## rhombohedral KLi3Ti2F12 in R-3c, #167
r²SCAN results
bulk modulus B0: 23 GPa

## orthorhombic SnRu2Se4 in Pca21, #29
r2SCAN+rVV10 results
total magnetic moment per atom: 0.00 μB per atom

## monoclinic YRu3P4 in P21/m, #11, no spin
r2SCAN+rVV10 results
ρ: 7.01 g/cm3
atomization energy per atom: 5.71 eV atom⁻¹
total DOS at the Fermi energy: 0.325 per eV per atom

## triclinic Ag4WTe4 in P-1, #2
r2SCAN+rVV10 results
heat of formation: -0.05 eV atom⁻¹

## Cu2P in Fm-3m, (110) surface
r2SCAN+rVV10 results
surface energy σ: 1.26 J/m^2

## tetragonal La2ZrTi4N8 in I4/mmm, #139
r²SCAN results
mean atomic volume: 12.6 Å³ per atom

## trigonal K3LiMgTi4Te9 in P3m1, #156
r²SCAN results
max. atomic moment: 0.94 μB
μ_0M_s: 0.00 T
energy gain of the FM state over the most stable alternative spin configuration: -11 meV per magnetic atom

## Al2HfSe5 in P-3m1
r2SCAN+rVV10 results
heat of formation: -1.10 eV atom⁻¹

## FeGaGe2 in P4/nmm
r²SCAN results
mean atomic volume: 16.8 Å³ per atom

## tetragonal Mn2Co4SbAs in P4/mmm, #123
r²SCAN results
max. atomic moment: 3.60 μB
μ_0M_s: 1.39 T
absolute DOS spin polarization at EF: 100 %
energy gain of the FM state over the most stable alternative spin configuration: 193 meV per magnetic atom

## tetragonal LiVO2 in I41/amd, #141
r2SCAN+U results
modulus of elasticity in shear: 85 GPa
E: 210 GPa

## orthorhombic AlMo(BO3)2 in Pnn2, #34
r2SCAN+U results
heat of formation: -2.62 eV atom⁻¹